Simulation summary

PET-MAD-S 1.6+D3(BJ) (machine-learned potential) run on γ-germanium nitride finished: energy relative to the P31c structure = 85.52 meV/atom
PBE+D3 run on β-silicon nitride [#176], initial structure: P63/m (remark: doubtful: it includes the strain energy of another functional's geometry) finished: energy relative to the P31c structure = -3.71 meV/atom